Relaxed structures from a DFT study of interstitial H at the Frank partial of vacancy type in Si (Fd-3m)

They can include metastable forms and reference structures, such as a clean host or a free molecule. Learned potentials proposed many of the starting structures, and made any amorphous part.

The defect in the dipole's cell (HSi616, charge +1), relaxed in r2SCAN:
617
Lattice="21.269 -20.057 -2.2998 19.0102 20.057 1.6686 0 0 15.3992" pbc="T T T"
Si 31.867 -7.057 -0.557
Si 34.042 -6.049 -0.586
Si 34.053 -3.653 -0.61
Si 29.585 -3.14 -0.605
Si 36.285 -2.789 -0.618
Si 23 -13.384 -0.36
Si 23.03 -11.032 -0.365
Si 29.718 -10.596 -0.447
Si 25.259 -10.161 -0.395
Si 25.291 -7.801 -0.396
Si 20.738 -7.299 -0.357
Si 27.482 -6.799 -0.435
Si 20.727 -4.992 -0.353
Si 27.51 -4.42 -0.424
Si 22.93 -4.221 -0.362
Si 18.594 -1.136 -0.368
Si 18.442 -17.277 -0.336
Si 20.716 -16.523 -0.345
Si 20.744 -14.173 -0.34
Si 16.189 -13.323 -0.302
Si 16.201 -10.96 -0.294
Si 18.483 -10.342 -0.329
Si 18.498 -8.023 -0.337
Si 14.02 -6.882 -0.294
Si 14.036 -4.548 -0.33
Si 16.341 -4.17 -0.345
Si 22.761 -1.941 -0.287
Si 11.763 -9.715 -0.196
Si 11.731 -7.327 -0.164
Si 24.874 -1.111 -0.233
Si 7.361 -6.053 -0.085
Si 24.732 1.146 -0.125
Si 7.394 -3.635 -0.043
Si 9.664 -2.886 -0.048
Si 2.821 -0.381 0.044
Si 7.313 0.439 0.131
Si 9.548 -0.349 0.241
H 27.756 1.05 1.042
Si 30.704 0.368 1.108
Si 32.947 -0.434 1.205
Si 30.744 -3.904 1.315
Si 32.916 -2.873 1.313
Si 13.178 -1.369 1.274
Si 39.705 -0.379 1.307
Si 37.458 0.396 1.284
Si 30.726 -6.331 1.368
Si 15.456 -1.138 1.432
Si 30.618 2.914 1.378
Si 32.891 3.656 1.367
Si 32.923 6.076 1.408
Si 26.373 -13.256 1.537
Si 26.4 -10.88 1.525
Si 28.58 -9.881 1.484
Si 28.617 -7.492 1.479
Si 24.126 -7.144 1.539
Si 26.317 -3.883 1.531
Si 15.428 1.127 1.529
Si 28.558 7.354 1.486
Si 28.525 9.743 1.516
Si 21.865 -17.286 1.577
Si 24.123 -16.488 1.57
Si 17.322 -14.125 1.615
Si 24.144 -14.126 1.561
Si 19.599 -13.423 1.59
Si 19.625 -11.084 1.591
Si 21.88 -10.317 1.565
Si 15.112 -10.095 1.639
Si 21.897 -7.985 1.563
Si 15.108 -7.751 1.625
Si 17.398 -7.243 1.591
Si 17.418 -4.945 1.581
Si 24.12 -4.817 1.555
Si 19.636 -4.227 1.575
Si 12.966 -3.656 1.593
Si 19.608 -1.921 1.565
Si 21.751 -1.148 1.628
Si 17.534 1.951 1.604
Si 26.24 4.581 1.64
Si 26.267 6.915 1.609
Si 21.801 10.362 1.648
Si 24.082 10.983 1.614
Si 24.097 13.344 1.624
Si 12.839 -10.645 1.711
Si 26.055 -1.598 1.707
Si 21.691 1.152 1.684
Si 17.356 4.229 1.677
Si 23.937 4.205 1.655
Si 12.774 4.422 1.738
Si 19.555 5.009 1.667
Si 19.547 7.315 1.674
Si 14.992 7.808 1.713
Si 21.785 8.043 1.653
Si 15.026 10.167 1.715
Si 17.253 11.044 1.686
Si 17.284 13.396 1.684
Si 19.538 14.188 1.663
Si 19.567 16.538 1.67
Si 21.84 17.293 1.661
Si 8.416 -6.997 1.823
Si 10.66 -6.37 1.786
Si 10.663 -3.951 1.835
Si 23.827 1.939 1.808
Si 12.803 6.8 1.753
Si 10.569 10.596 1.767
Si 3.979 -3.551 1.911
Si 6.25 -2.802 1.899
Si 3.997 2.801 1.945
Si 10.693 3.146 1.932
Si 6.232 3.661 1.935
Si 6.243 6.055 1.91
Si 8.421 7.056 1.877
Si 6.197 -0.389 2.03
Si 3.96 0.408 1.981
Si 10.566 0.68 2.222
Si 27.733 -0.069 2.311
Si 29.822 -0.745 3.04
Si 12.604 -0.12 3.142
Si 34.054 -3.655 3.242
Si 36.286 -2.79 3.231
Si 36.318 -0.396 3.195
Si 34.078 0.402 3.151
Si 31.867 -7.055 3.296
Si 34.042 -6.05 3.264
Si 29.628 -3.197 3.258
Si 34.033 2.818 3.276
Si 36.304 3.568 3.263
Si 29.634 3.979 3.341
Si 31.874 7.023 3.35
Si 29.718 -10.596 3.404
Si 27.484 -6.8 3.419
Si 27.517 -4.422 3.438
Si 16.452 -1.902 3.377
Si 14.22 1.583 3.449
Si 29.629 6.4 3.387
Si 18.443 -17.277 3.514
Si 20.716 -16.523 3.505
Si 20.745 -14.173 3.51
Si 23.001 -13.384 3.49
Si 16.19 -13.322 3.548
Si 23.03 -11.032 3.485
Si 18.484 -10.341 3.521
Si 25.26 -10.161 3.456
Si 18.498 -8.023 3.513
Si 25.292 -7.802 3.457
Si 20.738 -7.299 3.493
Si 20.728 -4.992 3.497
Si 14.035 -4.549 3.519
Si 16.341 -4.171 3.505
Si 22.93 -4.219 3.49
Si 18.594 -1.136 3.481
Si 18.536 1.163 3.533
Si 25.176 7.777 3.54
Si 25.175 10.121 3.53
Si 27.448 10.671 3.46
Si 16.202 -10.959 3.556
Si 14.02 -6.883 3.556
Si 22.754 -1.94 3.555
Si 24.863 -1.111 3.641
Si 20.676 1.938 3.597
Si 27.332 3.69 3.559
Si 13.973 3.869 3.638
Si 20.648 4.244 3.588
Si 16.161 4.821 3.612
Si 22.864 4.969 3.585
Si 16.159 7.148 3.63
Si 22.887 7.267 3.575
Si 18.385 7.997 3.604
Si 18.404 10.33 3.605
Si 13.884 10.886 3.646
Si 20.657 11.101 3.579
Si 13.913 13.263 3.636
Si 20.685 13.439 3.582
Si 16.139 14.137 3.612
Si 22.961 14.143 3.557
Si 16.16 16.5 3.606
Si 18.417 17.301 3.598
Si 11.762 -9.716 3.654
Si 11.73 -7.328 3.685
Si 24.835 1.155 3.737
Si 11.668 7.493 3.691
Si 11.706 9.883 3.687
Si 7.361 -6.053 3.764
Si 7.394 -3.635 3.807
Si 9.663 -2.886 3.802
Si 9.562 6.324 3.801
Si 2.821 -0.38 3.893
Si 0.574 0.394 3.871
Si 7.367 2.875 3.864
Si 9.548 3.892 3.851
Si 7.312 0.439 3.98
Si 27.107 1.413 3.956
Si 9.547 -0.349 4.09
Si 30.78 0.361 4.981
Si 13.177 -1.369 5.123
Si 33 -0.433 5.07
Si 37.457 0.396 5.133
Si 30.732 -6.336 5.231
Si 30.757 -3.912 5.196
Si 32.928 -2.872 5.17
Si 39.704 -0.379 5.155
Si 30.63 2.907 5.225
Si 32.897 3.657 5.219
Si 28.581 -9.882 5.336
Si 28.619 -7.493 5.333
Si 15.455 -1.138 5.28
Si 32.926 6.076 5.258
Si 28.556 7.353 5.336
Si 21.865 -17.286 5.428
Si 24.123 -16.489 5.42
Si 24.145 -14.126 5.412
Si 19.6 -13.422 5.44
Si 26.373 -13.256 5.388
Si 19.626 -11.083 5.441
Si 26.4 -10.88 5.376
Si 21.88 -10.316 5.414
Si 21.898 -7.984 5.413
Si 17.397 -7.243 5.441
Si 24.125 -7.14 5.389
Si 17.417 -4.946 5.43
Si 24.124 -4.813 5.405
Si 19.635 -4.228 5.425
Si 26.313 -3.864 5.383
Si 12.966 -3.657 5.443
Si 19.607 -1.923 5.413
Si 15.427 1.127 5.379
Si 28.524 9.741 5.366
Si 17.324 -14.123 5.465
Si 15.111 -10.096 5.488
Si 15.107 -7.752 5.475
Si 21.75 -1.149 5.477
Si 21.691 1.15 5.528
Si 17.533 1.95 5.453
Si 17.356 4.229 5.527
Si 23.944 4.19 5.506
Si 26.249 4.57 5.486
Si 19.555 5.008 5.517
Si 26.268 6.905 5.456
Si 19.547 7.315 5.524
Si 21.785 8.043 5.503
Si 21.801 10.361 5.498
Si 17.252 11.044 5.535
Si 24.082 10.982 5.462
Si 24.097 13.344 5.473
Si 17.283 13.396 5.533
Si 19.538 14.188 5.512
Si 19.567 16.538 5.52
Si 21.839 17.293 5.511
Si 12.838 -10.647 5.561
Si 10.66 -6.37 5.635
Si 26.069 -1.577 5.571
Si 23.83 1.921 5.636
Si 12.773 4.422 5.587
Si 12.803 6.8 5.603
Si 14.992 7.808 5.563
Si 15.025 10.168 5.565
Si 10.569 10.597 5.618
Si 8.415 -6.997 5.673
Si 10.662 -3.951 5.684
Si 6.249 -2.802 5.749
Si 8.421 7.056 5.727
Si 3.979 -3.55 5.76
Si 3.96 0.408 5.831
Si 3.997 2.801 5.795
Si 10.693 3.146 5.782
Si 6.232 3.661 5.785
Si 6.243 6.055 5.76
Si 6.197 -0.389 5.88
Si 27.686 0.121 5.899
Si 10.565 0.679 6.072
Si 29.725 -0.677 6.817
Si 12.604 -0.121 6.991
Si 34.104 0.405 7.014
Si 34.045 -6.051 7.117
Si 34.06 -3.656 7.097
Si 29.594 -3.147 7.096
Si 36.291 -2.789 7.084
Si 36.334 -0.396 7.054
Si 34.039 2.82 7.128
Si 36.307 3.57 7.115
Si 31.871 -7.061 7.153
Si 16.451 -1.902 7.225
Si 29.626 3.972 7.187
Si 29.628 6.393 7.234
Si 31.872 7.021 7.199
Si 23.001 -13.383 7.34
Si 23.031 -11.031 7.335
Si 29.718 -10.597 7.255
Si 25.259 -10.16 7.306
Si 25.292 -7.801 7.306
Si 20.736 -7.3 7.342
Si 27.482 -6.797 7.268
Si 20.727 -4.994 7.347
Si 27.513 -4.419 7.282
Si 22.927 -4.218 7.338
Si 18.593 -1.136 7.328
Si 14.217 1.583 7.298
Si 27.448 10.671 7.309
Si 18.444 -17.276 7.365
Si 20.717 -16.522 7.356
Si 20.745 -14.172 7.36
Si 16.189 -13.322 7.398
Si 16.201 -10.96 7.405
Si 18.483 -10.342 7.371
Si 18.497 -8.024 7.363
Si 14.019 -6.883 7.405
Si 14.035 -4.549 7.369
Si 16.34 -4.171 7.354
Si 22.747 -1.939 7.408
Si 18.537 1.163 7.38
Si 20.678 1.938 7.442
Si 27.322 3.676 7.412
Si 20.649 4.243 7.436
Si 22.866 4.965 7.431
Si 22.887 7.263 7.423
Si 25.176 7.775 7.385
Si 25.174 10.12 7.377
Si 20.657 11.101 7.428
Si 20.684 13.44 7.432
Si 22.961 14.145 7.405
Si 18.418 17.301 7.447
Si 11.762 -9.716 7.503
Si 11.73 -7.328 7.535
Si 24.852 -1.114 7.483
Si 13.972 3.869 7.487
Si 16.16 4.821 7.462
Si 16.158 7.148 7.479
Si 11.668 7.493 7.541
Si 18.384 7.998 7.453
Si 11.706 9.883 7.537
Si 18.404 10.33 7.455
Si 13.884 10.886 7.496
Si 13.913 13.263 7.487
Si 16.139 14.137 7.462
Si 16.161 16.5 7.456
Si 7.361 -6.053 7.614
Si 24.829 1.152 7.579
Si 7.394 -3.635 7.656
Si 9.663 -2.886 7.651
Si 2.82 -0.38 7.743
Si 0.573 0.394 7.721
Si 27.105 1.39 7.745
Si 7.367 2.875 7.713
Si 9.549 3.892 7.701
Si 9.562 6.323 7.651
Si 7.312 0.439 7.83
Si 9.548 -0.348 7.94
Si 30.741 0.364 8.793
Si 32.974 -0.429 8.902
Si 30.74 -3.889 9.027
Si 32.919 -2.867 9.014
Si 13.18 -1.369 8.974
Si 39.709 -0.379 9.01
Si 37.465 0.396 8.99
Si 30.725 -6.321 9.074
Si 15.459 -1.138 9.131
Si 30.625 2.906 9.069
Si 32.893 3.656 9.067
Si 32.925 6.075 9.107
Si 26.373 -13.256 9.237
Si 26.4 -10.879 9.225
Si 28.58 -9.88 9.185
Si 28.619 -7.49 9.18
Si 24.124 -7.139 9.238
Si 26.31 -3.862 9.228
Si 15.425 1.127 9.227
Si 28.556 7.353 9.182
Si 28.525 9.741 9.215
Si 21.865 -17.286 9.278
Si 24.123 -16.488 9.27
Si 17.322 -14.124 9.314
Si 24.145 -14.125 9.261
Si 19.599 -13.423 9.29
Si 19.625 -11.084 9.291
Si 21.879 -10.316 9.264
Si 15.111 -10.096 9.338
Si 21.897 -7.984 9.262
Si 15.107 -7.752 9.325
Si 17.397 -7.244 9.291
Si 17.416 -4.946 9.28
Si 24.122 -4.812 9.252
Si 19.634 -4.228 9.274
Si 12.967 -3.656 9.293
Si 19.599 -1.923 9.264
Si 21.739 -1.149 9.325
Si 17.531 1.95 9.299
Si 26.246 4.576 9.328
Si 26.266 6.91 9.303
Si 21.784 8.043 9.35
Si 21.801 10.362 9.347
Si 24.081 10.987 9.307
Si 24.096 13.347 9.321
Si 12.838 -10.646 9.41
Si 26.068 -1.575 9.405
Si 21.687 1.15 9.375
Si 17.355 4.229 9.376
Si 23.943 4.19 9.355
Si 12.774 4.422 9.437
Si 19.554 5.009 9.364
Si 19.546 7.315 9.372
Si 14.992 7.808 9.413
Si 15.025 10.168 9.415
Si 17.253 11.044 9.385
Si 17.283 13.396 9.384
Si 19.538 14.188 9.362
Si 19.567 16.538 9.37
Si 21.839 17.293 9.361
Si 8.416 -6.997 9.522
Si 10.66 -6.369 9.485
Si 10.663 -3.95 9.534
Si 23.826 1.921 9.477
Si 12.803 6.8 9.453
Si 10.571 10.594 9.472
Si 3.979 -3.55 9.61
Si 6.25 -2.802 9.599
Si 3.997 2.801 9.645
Si 10.693 3.146 9.632
Si 6.232 3.66 9.635
Si 6.243 6.055 9.61
Si 8.421 7.055 9.578
Si 6.196 -0.389 9.73
Si 27.689 0.125 9.701
Si 3.958 0.408 9.681
Si 10.567 0.679 9.922
Si 29.717 -0.671 10.656
Si 12.606 -0.12 10.842
Si 34.052 -3.653 10.942
Si 29.592 -3.14 10.942
Si 36.286 -2.789 10.932
Si 36.319 -0.395 10.9
Si 34.082 0.404 10.853
Si 31.865 -7.051 10.998
Si 34.042 -6.048 10.965
Si 34.034 2.819 10.975
Si 36.304 3.569 10.964
Si 29.627 3.977 11.031
Si 31.872 7.022 11.047
Si 29.718 -10.596 11.103
Si 27.482 -6.795 11.116
Si 27.512 -4.417 11.127
Si 16.453 -1.902 11.079
Si 14.221 1.583 11.149
Si 29.628 6.397 11.082
Si 18.441 -17.277 11.214
Si 20.715 -16.523 11.205
Si 20.744 -14.173 11.21
Si 23 -13.384 11.189
Si 16.189 -13.322 11.247
Si 23.03 -11.031 11.184
Si 18.483 -10.342 11.22
Si 25.259 -10.16 11.155
Si 18.497 -8.024 11.213
Si 25.292 -7.8 11.154
Si 20.736 -7.3 11.191
Si 20.726 -4.994 11.196
Si 14.036 -4.548 11.219
Si 16.341 -4.171 11.204
Si 22.926 -4.218 11.185
Si 18.595 -1.137 11.183
Si 18.529 1.162 11.229
Si 27.322 3.687 11.25
Si 25.17 7.791 11.223
Si 25.172 10.132 11.223
Si 27.448 10.672 11.157
Si 16.201 -10.96 11.255
Si 14.02 -6.882 11.255
Si 22.742 -1.94 11.252
Si 24.847 -1.115 11.316
Si 20.667 1.939 11.283
Si 13.973 3.868 11.337
Si 20.645 4.245 11.286
Si 16.161 4.821 11.311
Si 22.861 4.968 11.276
Si 16.159 7.148 11.329
Si 22.885 7.266 11.271
Si 18.385 7.997 11.303
Si 18.404 10.33 11.305
Si 13.885 10.885 11.347
Si 20.657 11.101 11.277
Si 13.914 13.262 11.339
Si 20.685 13.44 11.282
Si 16.14 14.136 11.313
Si 22.961 14.143 11.256
Si 16.163 16.5 11.308
Si 18.419 17.301 11.299
Si 11.764 -9.713 11.352
Si 11.731 -7.326 11.385
Si 24.825 1.149 11.417
Si 11.668 7.492 11.392
Si 11.707 9.881 11.39
Si 7.361 -6.053 11.464
Si 7.394 -3.635 11.506
Si 9.664 -2.886 11.501
Si 27.101 1.396 11.539
Si 9.562 6.323 11.501
Si 2.821 -0.381 11.596
Si 0.575 0.394 11.575
Si 7.367 2.875 11.563
Si 9.549 3.892 11.551
Si 7.313 0.439 11.68
Si 9.548 -0.349 11.79
Si 30.729 0.364 12.644
Si 13.178 -1.368 12.824
Si 32.964 -0.429 12.752
Si 37.452 0.396 12.838
Si 30.723 -6.318 12.924
Si 30.735 -3.885 12.875
Si 32.915 -2.867 12.864
Si 39.701 -0.379 12.859
Si 30.623 2.908 12.914
Si 32.892 3.657 12.916
Si 28.58 -9.88 13.034
Si 28.618 -7.49 13.028
Si 15.456 -1.138 12.982
Si 32.924 6.076 12.955
Si 28.558 7.357 13.031
Si 21.865 -17.287 13.127
Si 24.123 -16.488 13.119
Si 24.145 -14.125 13.111
Si 19.599 -13.423 13.139
Si 26.373 -13.256 13.087
Si 19.625 -11.084 13.14
Si 26.4 -10.879 13.074
Si 21.879 -10.316 13.114
Si 21.897 -7.984 13.112
Si 17.398 -7.243 13.141
Si 24.124 -7.141 13.086
Si 17.417 -4.945 13.13
Si 24.12 -4.813 13.1
Si 19.635 -4.228 13.124
Si 26.31 -3.868 13.075
Si 12.967 -3.656 13.143
Si 19.609 -1.923 13.119
Si 15.428 1.127 13.08
Si 26.232 4.621 13.14
Si 26.26 6.945 13.141
Si 28.526 9.745 13.065
Si 17.321 -14.124 13.164
Si 15.113 -10.095 13.188
Si 15.108 -7.751 13.175
Si 26.059 -1.58 13.237
Si 21.753 -1.151 13.18
Si 21.668 1.149 13.217
Si 17.536 1.95 13.154
Si 17.355 4.229 13.226
Si 23.938 4.198 13.204
Si 19.554 5.009 13.215
Si 19.547 7.315 13.223
Si 21.784 8.044 13.2
Si 21.801 10.362 13.197
Si 17.253 11.043 13.236
Si 24.082 10.984 13.161
Si 24.097 13.345 13.173
Si 17.284 13.395 13.234
Si 19.539 14.188 13.213
Si 19.568 16.538 13.221
Si 21.84 17.293 13.212
Si 12.839 -10.643 13.26
Si 10.66 -6.37 13.335
Si 23.802 1.927 13.3
Si 12.774 4.42 13.287
Si 12.804 6.798 13.303
Si 14.993 7.807 13.263
Si 15.026 10.167 13.266
Si 10.568 10.6 13.319
Si 8.416 -6.997 13.372
Si 10.663 -3.951 13.384
Si 6.25 -2.802 13.449
Si 8.421 7.056 13.427
Si 3.98 -3.551 13.461
Si 27.695 0.106 13.479
Si 3.961 0.408 13.531
Si 3.998 2.801 13.495
Si 10.693 3.145 13.482
Si 6.233 3.661 13.485
Si 6.243 6.055 13.459
Si 6.198 -0.389 13.58
Si 10.566 0.679 13.772
Si 29.699 -0.661 14.517
Si 12.604 -0.12 14.691
Si 34.07 0.404 14.706
Si 36.311 -0.395 14.753
Si 34.031 2.82 14.825
Si 36.303 3.568 14.814
Si 16.452 -1.901 14.927
Si 29.639 3.98 14.881
Si 29.632 6.403 14.935
Si 31.876 7.026 14.897
Si 14.22 1.583 14.999
Si 27.448 10.672 15.008
Si 18.54 1.164 15.084
Si 26.945 1.548 15.093
Si 20.682 1.939 15.145
Si 27.319 3.804 15.07
Si 20.646 4.244 15.136
Si 22.86 4.971 15.128
Si 22.886 7.269 15.122
Si 25.174 7.78 15.087
Si 25.174 10.124 15.079
Si 20.658 11.101 15.128
Si 20.685 13.439 15.132
Si 22.962 14.143 15.107
Si 18.417 17.301 15.148
Si 13.973 3.868 15.188
Si 16.161 4.821 15.162
Si 16.159 7.148 15.18
Si 11.668 7.492 15.24
Si 18.385 7.997 15.154
Si 11.707 9.882 15.236
Si 18.405 10.329 15.155
Si 13.885 10.886 15.196
Si 13.913 13.263 15.186
Si 16.139 14.137 15.162
Si 16.16 16.501 15.156
Si 0.574 0.393 15.421
Si 7.368 2.875 15.413
Si 9.549 3.892 15.4
Si 9.562 6.323 15.35
